crystal  case  method  remark  result
SiO₂ on 4H-SiC(0001) and (000-1)  Si atom (bonded to 4 O at 1.61 to 1.63 Å; 4.7 Å into the amorphous SiO2 from the interface at the C face (000-1) of 4H-SiC) in a stack  r2SCAN ΔSCF on HSE06 geometries  atoms' shifts narrowly missed their lab check; one small model of the interface; the frozen core made Si's shifts 12% too large in test molecules; includes this model's interface dipole  ΔBE(Si 2p) vs. the 4H-SiC interior mean 2.85 eV
non-crystalline In–Ga–Zn oxide with [In]:[Ga]:[Zn] = 3:1:2  In atom (bonded to 5 O; to 6 O without the defect; 2.54 Å from the defect) at an O vacancy holding one H (charge +1; as H on metal; the missing O was bonded to 4 In; nearest metals In at 2.1 Å, In at 2.3 Å, In at 2.3 Å, In at 2.5 Å and Ga at 3.5 Å)  LAK on r2SCAN geometries  such values missed their lab check, which had only other elements; a learned potential made the glass  QCC C_Q for In-115 233 MHz
alpha-quartz silicon dioxide  sulfur-vacancy pair (S(O)–V(Si)), q = -2  r2SCAN  -  O Bader charge (one atom, 1.1 Å from the defect center) -1.59 e; O Bader charge (one atom, 1.8 Å from the defect center) -1.35 e; Si Bader charge (one atom, 1.9 Å from the defect center) 3.13 e; Si Bader charge (one atom, 2.4 Å from the defect center) 3.22 e; O Bader charge (one atom, 2.4 Å from the defect center) -1.54 e; O Bader charge (one atom, 2.9 Å from the defect center) -1.62 e
dissociation step *IrO(CH₂CHCH₂) → *IrO + *CH₂CHCH₂ on the (211) facet of Ir  -  optB88-vdW//rev-vdW-DF2  the same calculation in rev-vdW-DF2 missed its lab check  E_TS − E_IS, with the adsorbed reactant as initial state 0.28 eV